{"formula": "Au2La2As3", "sg": "C2/m", "xc": "r²SCAN", "states at Fermi level with spin-orbit coupling [per eV per atom]": 0.02}